the second transition state in the aqueous cleavage of the In-N bond of In(OH)F(H2O)-NHIn(OH)2(H2O) (a cluster model of InN) by HCl, 3 further explicit waters, etchant at 1 mol/L, its parts already together, a path on which the metal first binds the new group; at this point: In-N breaks and H transfer by B3LYP-D4/C-PCM → In-N distance (bond to the leaving group) 2.971 Å, magnitude of the imaginary frequency 144 cm-1